scheelite-type PbMoO4, (001) facet / r2SCAN+U / surface energy: 0.32 J/m²
LuWO4 in P2/c, monoclinic, (11-1) facet / r2SCAN+U / ionization potential: 5.07 eV
rocksalt SrSe in Fm-3m, cubic / r2SCAN+rVV10 / formation energy: -2.38 eV per atom [expt.: formation enthalpy = -92.2 kcal/mol (298 K)]
WTeO6 in R-3, neutral O vacancy / DFT-r2SCAN / change of the net moment by a vacancy: 0.00 μB
TcGaGe in Cmcm, orthorhombic / DFT-PBEsol / shear modulus: 140 GPa / Young's modulus: 336 GPa
BeZrI6 in Cm, monoclinic, (010) facet / DFT-r2SCAN / surface energy: 0.02 J/m²
La7Ti8Sb8O45(TeO3) in P1, triclinic / DFT-HSE06 / volume: 13.5 Å³ per atom
Mg2HfZrIr4 in P4/mmm, tetragonal / r2SCANh / net magnetic moment: 0.00 μB per atom
UHf3C4 in Cmmm, orthorhombic, (010) facet / DFT-r2SCAN / surface energy: 1.76 J/m²
Nb4Mo3Ge in Im-3m, cubic / DFT-r2SCAN / density: 9.11 g/cm³ / energy above competing phases: 105 meV/atom / cohesive energy: 5.96 eV/atom / states at Fermi level: 0.44 per eV per atom
CuAl2PN4 in Pmc21, orthorhombic, (102) facet / DFT-r2SCAN / surface energy: 2.25 J/m²
Cs6Ag3Ta2SbTe12 in Cc, monoclinic / DFT-HSE06 / calculated band gap: 1.98 eV
Cu2ZnHfTe4 in I-4, tetragonal, (123) facet / DFT-r2SCAN (remark: may be polar) / surface energy: 0.29 J/m²
ThAs2 in P4/nmm, (001) surface / RPBE / adsorption energy of N by RPBE: 0.81 eV
Ni6Ge3Sb in Pmc21, (010) surface / PET-MAD, on structures that it relaxed and DFT didn't (remark: on (010), nearest to Ni) / barrier to splitting adsorbed H2 by a learned potential, which relaxed the structures: 0.18 eV / transition-state energy for splitting H2 by a learned potential, which relaxed the structures: 0.00 eV / energy of H2's fragments side by side by a learned potential, which relaxed the structures: -0.87 eV
K2SeS4 in P-1, triclinic / HSE06+D3 / volume: 26.0 Å³ per atom